Computed values

| Compound | System | Functional | Remark | Work function of the surface without the monolayer [eV] |
|---|---|---|---|---|
| bare Cu(110) substrate | ordered monolayer of the amine C18H39N (R-NH2 → RNH2*, R = octadecyl), packing density 3.72 molecules/nm², 1 per supercell | optB88-vdW on rev-vdW-DF2 geometries | not checked against measurements; noisy by about 0.05 eV | 4.76 |
| bare Au(111) substrate | ordered monolayer of the thiol C6H5F9S (R-SH → RS* + ½ H2, R = 1H,1H,2H,2H-perfluorohexyl), packing density 3.43 molecules/nm², 1 per supercell | r²SCAN+rVV10 on rev-vdW-DF2 geometries | not checked against measurements; without the herringbone reconstruction | 5.28 |